Simulation summary

1. C in Fd-3m, B on C's site, neutral, 1 unpaired electron: r2SCAN (remark: rough, as its electronic state depends on the k-points; the force constants are rough; sensitive to a small gap between the defect's levels) stretching force constant between boron and each of its 3 nearest carbon atoms 12.9 eV/Å², bond-stretching force constant k between B and its 4th closest C atom 8.1 eV/Å²
2. Pt(001)/P4mm-BaTiO3(001)/Pt(001) junction in short circuit, single-domain TiO2-terminated slab at -1% biaxial misfit strain, 17 cation layers thick, fcc Pt constrained to the slab's in-plane lattice, abrupt contacts: TASK on r2SCAN+rVV10 geometries (remark: the same calculation in r2SCAN+rVV10 missed its lab check; sensitive to the k-mesh; carriers spilled into the film in r2SCAN+rVV10, so barriers and fields reflect a pinned band edge, not the interface; includes any change in the interface's bonding) electron barrier change ΔΦ_n upon polarization switching (away from the electrode minus toward it) 0.92 eV
3. CH3O on CoSi(100) with mixed Co/Si termination, periodic surface cell of 1.17 square nanometres: rev-vdW-DF2 (remark: the surface itself rearranges) Φ at 6.8 adsorbates per nm² 3.41 eV, mean net charge per adsorbate from Bader analysis, coverage 6.8 per nm² -0.78 e
4. reactant complex of the gas-phase reaction Al(CH3CH(CH3)O)(CH3)2 + cyclo[OSiH2OSiH2] → Al(OSiH2OSiH2CH3)(CH3CH(CH3)O)(CH3), singlet; second reactant: a molecular model of a siloxane ring of two Si; surface modeled: silica: r2SCAN-D4//ωB97X-D3(BJ) (remark: not checked against measurements) H − H(separated reactants) at 298 K -78.4 kJ mol⁻¹
5. a-Ta2O5 with a surface OH coverage of 4.7 per nm², reaction [C2H3O2]H* + HfCl4 → [C2H3O2]HfCl3* + HCl at a full inhibitor layer of acetic acid (bound by AcOH + OH* → C2H3O2* + H2O; 3.9 per nm²), cell footprint 1.27 nm², gas pressure set to 10 Pa: transition-state theory on ωB97M-V//r2SCAN+rVV10 (remark: not checked against measurements; an unconfirmed saddle; one patch of a glass that a learned potential made; the slab has a lower form; with estimated vibrations) Arrhenius activation energy referenced to the adsorbed state at 250 °C 1.45 eV, common logarithm of the forward reaction rate coefficient (per second, from the adsorbed state) at 250 °C -0.9, log10 of the reverse rate constant in s⁻¹ at 250 °C 8.4, log10 of the reactive sticking coefficient at 250 °C -0.1
6. zinc-blende silicon carbide, carbon-site yttrium: DD-RSH-CAM (remark: this method missed its lab check) upper limit of the stable charge-state range 4 e, minimum stable charge state 0.00 e
7. VSi2 in P6222, (20-21) surface, outer planes as cut: VSi2/V/Si2/Si at depths of 0.0/0.6/0.7/1.2 Å: rev-vdW-DF2 (remark: not checked against measurements) vacuum work function 4.64 eV [measured: VSi2 (P6222): work function = 3.2 eV (298 K)]
8. clean (110) surface of molybdenum, reaction PhSH → S* + C6H5* + H* (in which further bonds part too; PhSH = benzenethiol), 1.12 nm² periodic slab model: RPBE//r2SCAN+rVV10 (remark: not checked against measurements; other bonds change too) reaction energy before product desorption, relative to the separated reactants -3.94 eV